Computed values

- zinc-blende Ge0.5Si0.5, phosphorus at an interstitial site (P(i)), ordered model, q = +1: r2SCAN separation between the phosphorus atom and each of its 3 nearest silicon atoms 2.35 Å, separation between the phosphorus atom and each of its 3 nearest germanium atoms 2.51 Å